First-principles data

## non-crystalline Ga-Zn oxide of metal composition Ga:Zn = 2:1, O atom (neighbours Ga at 1.84 Å (which has 4 O), Ga at 1.87 Å (4 O), Zn at 2.06 Å (2 O); 3.32 Å from the defect) at an O vacancy (charge 0; the missing O was bonded to 2 Ga and 2 Zn; nearest metals Zn at 1.6 Å, Zn at 1.6 Å, Ga at 1.9 Å, Ga at 2.5 Å and Ga at 3.5 Å)
LAK on r²SCAN geometries results
remark: such values missed their lab check; a learned potential made the glass
quadrupole coupling C_Q of ¹⁷O: 5.21 MHz
field-gradient asymmetry η: 0.85

## non-crystalline Ga-Zn oxide of metal composition Ga:Zn = 5:1, O atom (bonded to 3 Ga; 3.49 Å from the defect) at interstitial H (charge -1; as a hydroxyl; nearest metals Ga at 2.3 Å, Ga at 2.4 Å, Ga at 2.6 Å, Zn at 2.7 Å and Ga at 3.1 Å)
LAK on r²SCAN geometries results
remark: such values missed their lab check; a learned potential made the glass; metals trap two of the electrons
quadrupole coupling C_Q of ¹⁷O: 4.74 MHz

## amorphous In-Ga oxide (In:Ga = 3:1), O atom (bonded to 2 In and 1 Ga at 1.81 to 2.18 Å), defect-free, quenched sample 8
HSE06 on r²SCAN geometries results
remark: such values missed their lab check; a learned potential made the glass
quadrupole coupling C_Q of ¹⁷O: 3.15 MHz

## non-crystalline In-Ga oxide of metal composition In:Ga = 2:1, O atom (bonded to 2 In and 2 Ga; 2.52 Å from the defect) at an O vacancy holding one H (charge -1; as H on metal; the missing O was bonded to 2 In and 1 Ga; nearest metals Ga at 1.5 Å, In at 2.0 Å, In at 2.6 Å, In at 3.2 Å and Ga at 3.2 Å)
r²SCAN results
remark: such values missed their lab check; a learned potential made the glass; it may ionize in a larger cell; metals trap two of the electrons, and in HSE06 such forms are almost never as stable as charge +1
quadrupole coupling C_Q of ¹⁷O: -2.38 MHz
field-gradient asymmetry η: 0.86

## non-crystalline In-Zn oxide of metal composition In:Zn = 2:1, O atom (bonded to 4 In; 2.74 Å from the defect) at an O vacancy (charge 0; the missing O was bonded to 3 In and 1 Zn; nearest metals In at 1.6 Å, In at 2.1 Å, In at 2.4 Å, Zn at 2.7 Å and In at 3.7 Å)
r²SCAN results
remark: such values missed their lab check; a learned potential made the glass; it may ionize in a larger cell
quadrupole coupling C_Q of ¹⁷O: 1.62 MHz
field-gradient asymmetry η: 0.37

## In-Ga-Zn oxide (amorphous, 3:2:1 metal atomic ratio), O atom (bonded to 1 In and 2 Ga at 1.83 to 2.17 Å), sample 8, generated by quenching, no defect introduced
r²SCAN results
remark: such values missed their lab check; a learned potential made the glass
quadrupole coupling C_Q of ¹⁷O: 4.89 MHz
field-gradient asymmetry η: 0.84

## amorphous In-Ga-Zn oxide (In:Ga:Zn = 1:4:1), O atom (bonded to 1 In, 2 Ga and 1 Zn; 2.30 Å from the defect) at an O vacancy (charge +2; the missing O was bonded to 1 In, 1 Ga and 1 Zn; nearest metals Ga at 2.0 Å, Zn at 2.3 Å, In at 2.8 Å, Ga at 3.1 Å and Zn at 3.1 Å)
LAK on r²SCAN geometries results
remark: such values missed their lab check; a learned potential made the glass; includes a lasting rearrangement of the glass
quadrupole coupling C_Q of ¹⁷O: 2.36 MHz

## In-Ga-Zn oxide (amorphous, 10:1:1 metal atomic ratio), O atom (bonded to 4 In; 3.76 Å from the defect) at interstitial H (charge -1; as a hydroxyl; nearest metals In at 2.5 Å, In at 2.7 Å, In at 2.8 Å, Ga at 2.8 Å and Ga at 2.9 Å)
r²SCAN results
remark: such values missed their lab check; a learned potential made the glass; it may ionize in a larger cell; metals trap two of the electrons, and in HSE06 such forms are almost never as stable as charge +1
quadrupole coupling C_Q of ¹⁷O: -1.24 MHz
field-gradient asymmetry η: 0.71